| formula | case | method | remark | average Mo-S back-bond ICOHP before surface modification (bonds that stay intact, surface Mo that receives 1 added Cl) [eV] | average Mo-S back-bond ICOHP after surface modification (unbroken bonds, surface Mo with 1 added Cl) [eV] |
|---|---|---|---|---|---|
| MoS2 monolayer with Cl on 1.4 S sites per nm² | A = 1.40 nm² per surface cell | r²SCAN+rVV10 | from a provisional projection | -3.46 | -3.48 |